First-principles data

Q: What does harmonic transition-state theory on r²SCAN+rVV10//rev-vdW-DF2 give for the C2H5* fragmentation step giving CH3* + CH2* on a TiN(100) slab with an N/Ti mixed termination (remark: the same calculation in rev-vdW-DF2 missed its lab check on barriers)?
A: The log10 of the forward rate constant in s⁻¹ (200 °C) is -15.0, the log10 of the forward rate constant in s⁻¹ (300 °C) is -10.2, the log10 of the forward rate constant in s⁻¹ (400 °C) is -6.9 and the log10 of the backward rate constant in s⁻¹ (300 °C, per site at unit coverages) is -0.4.

Task: estimate the harmonic transition-state theory on r²SCAN+rVV10//rev-vdW-DF2 result for c-[CCCH(O)CHCHCH]* → CHCHCHCCCHO* on Rh(211) (remark: the same calculation in rev-vdW-DF2 missed its lab check on barriers; the slab's lower magnetic state isn't used).
Answer: log10 of the forward rate constant in s⁻¹ (200 °C) 4.0, log10 of the forward rate constant in s⁻¹ (300 °C) 5.8, log10 of the forward rate constant in s⁻¹ (400 °C) 7.0 and log10 of the backward rate constant in s⁻¹ (300 °C) 2.9

Q: What does harmonic transition-state theory on optB88-vdW//rev-vdW-DF2 give for *CHCHCHCCCHO + *O → *CHCHCHCCCO + *OH on Ru(10-11) (remark: the same calculation in rev-vdW-DF2 missed its lab check on barriers)?
A: The log10 of the forward rate constant in s⁻¹ (200 °C, per site at unit coverages) is -6.8, the log10 of the forward rate constant in s⁻¹ (300 °C, per site at unit coverages) is -3.3, the log10 of the forward rate constant in s⁻¹ (400 °C, per site at unit coverages) is -0.9 and the log10 of the backward rate constant in s⁻¹ (300 °C, per site at unit coverages) is 2.7.

Q: What does harmonic transition-state theory on rev-vdW-DF2 give for the reaction Al(N(CH3)2)* → Al* + N(CH3)2* on Al/Ni-terminated NiAl(110) (remark: this method missed its lab check on barriers; the saddle has no imaginary mode on a rigid slab)?
A: The log10 of the forward rate constant in s⁻¹ (200 °C) is -0.8, the log10 of the forward rate constant in s⁻¹ (300 °C) is 1.5, the log10 of the forward rate constant in s⁻¹ (400 °C) is 3.0 and the log10 of the backward rate constant in s⁻¹ (300 °C, per site at unit coverages) is 11.1.

Q: What does harmonic transition-state theory on r²SCAN+rVV10//rev-vdW-DF2 give for the reaction Al(dmap)Cl2* → Al(dmap)Cl* + Cl* on Al-terminated θ-CuAl2(001) (dmap: 1-dimethylamino-2-propoxide) (remark: the same calculation in rev-vdW-DF2 missed its lab check on barriers)?
A: The log10 of the forward rate constant in s⁻¹ (200 °C) is 9.4, the log10 of the forward rate constant in s⁻¹ (300 °C) is 9.9, the log10 of the forward rate constant in s⁻¹ (400 °C) is 10.3, the log10 of the backward rate constant in s⁻¹ (300 °C, per site at unit coverages) is 10.6 and the log10 of the reaction probability per collision from the gas (300 °C) is 0.0.

Task: estimate the harmonic transition-state theory on RPBE//rev-vdW-DF2 result for the reaction Ir(C2H4)(acac)* → Ir(acac)* + C2H4* on Ir(111) (acac: acetylacetonate) (remark: the barrier may be too low, as DFT didn't follow the whole path).
Answer: log10 of the forward rate constant in s⁻¹ (200 °C) 3.1, log10 of the forward rate constant in s⁻¹ (300 °C) 4.8, log10 of the forward rate constant in s⁻¹ (400 °C) 6.0 and log10 of the backward rate constant in s⁻¹ (300 °C, per site at unit coverages) 5.9

Q: What does harmonic transition-state theory on optB88-vdW//rev-vdW-DF2 give for the elementary step CHCHCHCCCHO* + * → CHCCCHO* + C2H2* on Mo(110) (remark: the same calculation in rev-vdW-DF2 missed its lab check on barriers)?
A: The log10 of the forward rate constant in s⁻¹ (200 °C) is 8.0, the log10 of the forward rate constant in s⁻¹ (300 °C) is 8.9, the log10 of the forward rate constant in s⁻¹ (400 °C) is 9.6 and the log10 of the backward rate constant in s⁻¹ (300 °C, per site at unit coverages) is 0.6.

Q: What does harmonic transition-state theory on RPBE//rev-vdW-DF2 give for SiICH3* → CH3* + SiI* on Si-terminated C54-TiSi2(111)?
A: The log10 of the forward rate constant in s⁻¹ (200 °C) is 0.1, the log10 of the forward rate constant in s⁻¹ (300 °C) is 2.4, the log10 of the forward rate constant in s⁻¹ (400 °C) is 4.1 and the log10 of the backward rate constant in s⁻¹ (300 °C, per site at unit coverages) is 6.8.

Q: What does harmonic transition-state theory on optB88-vdW//rev-vdW-DF2 give for CHC(ads) → CH(ads) + C(ads) on mixed-terminated (Al/Rh) RhAl(110) (remark: the same calculation in rev-vdW-DF2 missed its lab check on barriers)?
A: The log10 of the forward rate constant in s⁻¹ (200 °C) is -10.2, the log10 of the forward rate constant in s⁻¹ (300 °C) is -6.2, the log10 of the forward rate constant in s⁻¹ (400 °C) is -3.3 and the log10 of the backward rate constant in s⁻¹ (300 °C, per site at unit coverages) is 6.3.

Q: What does harmonic transition-state theory on optB88-vdW//rev-vdW-DF2 give for the reaction Cu(hfac)* + O* → Cu(CF3C(O)CC(CF3)O)* + OH* on Cu(111) (hfac: hexafluoroacetylacetonate) (remark: the same calculation in rev-vdW-DF2 missed its lab check on barriers)?
A: The log10 of the forward rate constant in s⁻¹ (200 °C, per site at unit coverages) is -3.6, the log10 of the forward rate constant in s⁻¹ (300 °C, per site at unit coverages) is -0.7, the log10 of the forward rate constant in s⁻¹ (400 °C, per site at unit coverages) is 1.3 and the log10 of the backward rate constant in s⁻¹ (300 °C, per site at unit coverages) is 1.5.

Task: estimate the harmonic transition-state theory on r²SCAN+rVV10//rev-vdW-DF2 result for C2H2_ad → CHC_ad + H_ad on RhSi(011) (MnP-type, Si-terminated, axes b < a < c) (remark: the same calculation in rev-vdW-DF2 missed its lab check on barriers).
Answer: log10 of the forward rate constant in s⁻¹ (200 °C) 0.9, log10 of the forward rate constant in s⁻¹ (300 °C) 3.1, log10 of the forward rate constant in s⁻¹ (400 °C) 4.6, log10 of the backward rate constant in s⁻¹ (300 °C, per site at unit coverages) 8.0 and log10 of the reaction probability per collision from the gas (300 °C) 0.0

Task: estimate the harmonic transition-state theory on r²SCAN+rVV10//rev-vdW-DF2 result for the formation of MoCl3* and NH* from Mo(NH)Cl3* on the Mo/N-terminated (001) facet of β-phase Mo2N (remark: the same calculation in rev-vdW-DF2 missed its lab check on barriers; the program warned about an electronic state; a much lower path may exist).
Answer: log10 of the forward rate constant in s⁻¹ (200 °C) -1.6, log10 of the forward rate constant in s⁻¹ (300 °C) 0.9 and log10 of the forward rate constant in s⁻¹ (400 °C) 2.7

Q: What does harmonic transition-state theory on RPBE//rev-vdW-DF2 give for the reaction Ta((CH3)3CN)* → Ta(CH3C(CH2)(CH3)N)* + H* on Al-terminated Al3Ta(110) (remark: the barrier may be too low, as DFT didn't follow the whole path)?
A: The log10 of the forward rate constant in s⁻¹ (200 °C) is 1.8, the log10 of the forward rate constant in s⁻¹ (300 °C) is 3.6, the log10 of the forward rate constant in s⁻¹ (400 °C) is 4.9 and the log10 of the backward rate constant in s⁻¹ (300 °C, per site at unit coverages) is 9.7.

Task: estimate the harmonic transition-state theory on optB88-vdW//rev-vdW-DF2 result for the reaction CH2NC* → CHNC* + H* on Sc/Si-terminated ScSi(010) (axes c < a < b) (remark: the same calculation in rev-vdW-DF2 missed its lab check on barriers).
Answer: log10 of the forward rate constant in s⁻¹ (200 °C) 2.6, log10 of the forward rate constant in s⁻¹ (300 °C) 4.4 and log10 of the forward rate constant in s⁻¹ (400 °C) 5.7

Q: What does harmonic transition-state theory on r²SCAN+rVV10//rev-vdW-DF2 give for AlHI2(ads) → AlI2(ads) + H(ads) on Al-terminated γ-TiAl(110) (remark: the same calculation in rev-vdW-DF2 missed its lab check on barriers; the slab's lower magnetic state isn't used)?
A: The log10 of the forward rate constant in s⁻¹ (200 °C) is 11.5, the log10 of the forward rate constant in s⁻¹ (300 °C) is 11.8, the log10 of the forward rate constant in s⁻¹ (400 °C) is 12.0, the log10 of the backward rate constant in s⁻¹ (300 °C, per site at unit coverages) is 7.3 and the log10 of the reaction probability per collision from the gas (300 °C) is 0.0.

Task: estimate the harmonic transition-state theory on RPBE//rev-vdW-DF2 result for the Langmuir–Hinshelwood step SiCH3* + H* → CH4* + Si* on Si-terminated NbSi2(10-12).
Answer: log10 of the forward rate constant in s⁻¹ (200 °C, per site at unit coverages) -10.1, log10 of the forward rate constant in s⁻¹ (300 °C, per site at unit coverages) -6.0, log10 of the forward rate constant in s⁻¹ (400 °C, per site at unit coverages) -3.1 and log10 of the backward rate constant in s⁻¹ (300 °C, per site at unit coverages) -4.6